## delafossite AgAlO₂ (#166), Zr_{Al}
derived from HSE06, and from the study of a defect (r²SCAN+rVV10, against HSE06's band edges) results
E_form of ionized Zr at the CBM: 3.78 eV